Simulation summary

Within PBEsol, antimony at the sulfur position (Sb_S) (next to 3 Sn) in ZrSn3S4Se4 (C2/m) (sublattice concentration 1/8) is found to have a density of electronic states g(E) within roughly 0.4 eV on either side of the Fermi level of 0.244 states/eV per atom.